Calculated properties

When SnS, doped with 10^19.9 cm⁻³ Na, grown at 700 °C with anion share 1 and 10^−2.5 bar of hydrogen, annealed at 275 °C is calculated with VASP (PBEsol) (remark: hydrogen from H2 or its compound with the anion, whichever gives it the lower chemical potential; in holes, at the solubility limit), the log10 of the doping limit per cm³ is 20.74.
Experimentally, BaO2 (I4/mmm) has a density of 5.43 g/cm³ (tetragonal). We ran r2SCAN+rVV10 on CaC2-type BaO2 and found that its density is 5.74 g/cm³, its energy above competing phases is -218 meV/atom and its cohesive energy is 4.81 eV/atom.